* titanium-doped HfO2, antipolar orthorhombic phase (Pbca), dopant concentration 12.5% of cation sites, Hf28Ti4O64 SQS supercell, one configuration, matched to the polar phase's (111) plane at -2% biaxial strain, own lowest-energy orientation: DFT (PBEsol) (remark: not checked against measurements) shortest lattice parameter of the pseudocubic cell 4.921 angstrom, median of the three pseudocubic lattice parameters 4.981 angstrom, length of the longest pseudocubic cell edge 5.155 angstrom
* m-HfO2 in P21/c with S replacing anions on 3.12% of anion sites, supercell of Hf32O62S2, σ_ij = 0 for all components: r2SCAN+rVV10 (remark: not checked against measurements) shortest lattice parameter of the pseudocubic cell 5.107 angstrom, median of the three pseudocubic lattice parameters 5.215 angstrom, length of the longest pseudocubic cell edge 5.241 angstrom
* nitrogen-substituted HfO2 in the antipolar orthorhombic Pbca structure (3.12% of anion sites substituted, compensating vacancies on 1.56% of oxygen sites), constrained to polar-phase (111) (ε_biaxial = -2%), own most stable orientation, Hf32O61N2 per cell: DFT-LDA (remark: not checked against measurements) shortest lattice parameter of the pseudocubic cell 4.918 angstrom, median of the three pseudocubic lattice parameters 4.993 angstrom, length of the longest pseudocubic cell edge 5.135 angstrom
* monoclinic (P21/c) ZrO2 with Y on 6.25% of the cation sites and Mo on 3.12% of the cation sites, stress-free, one quasi-random Zr29Y2MoO64 cell: r2SCAN+rVV10 (remark: not checked against measurements) shortest lattice parameter of the pseudocubic cell 5.137 angstrom, median of the three pseudocubic lattice parameters 5.242 angstrom, length of the longest pseudocubic cell edge 5.295 angstrom
* antipolar Pbca-HfO2 with 3.12% O-site vacancies that are not charge-compensated, constrained to polar-phase (111) (ε_biaxial = 0%), own most stable orientation, Hf32O62 per cell: r2SCAN meta-GGA (remark: not checked against measurements) shortest lattice parameter of the pseudocubic cell 5.014 angstrom, median of the three pseudocubic lattice parameters 5.043 angstrom, length of the longest pseudocubic cell edge 5.235 angstrom
* charge-compensated Ag-doped tetragonal Hf0.5Zr0.5O2 (P42/nmc) with Ag on 6.25% of cation sites and vacancies on 4.69% of O sites, zero stress, one Hf15Zr15Ag2O61 special quasirandom structure (SQS): HSE06 hybrid DFT (remark: not checked against measurements; the tetragonal cell is distorted, and is tetragonal only on average) shortest lattice parameter of the pseudocubic cell 5.106 angstrom, median of the three pseudocubic lattice parameters 5.114 angstrom, length of the longest pseudocubic cell edge 5.169 angstrom
* polar orthorhombic (Pca21) Hf0.5Zr0.5O2, Hf16Zr16O64 SQS supercell, one configuration, matched to the polar phase's (101) plane at 0% biaxial strain, own lowest-energy orientation: DFT (PBEsol) (remark: not checked against measurements) shortest lattice parameter of the pseudocubic cell 5.034 angstrom, median of the three pseudocubic lattice parameters 5.055 angstrom, length of the longest pseudocubic cell edge 5.242 angstrom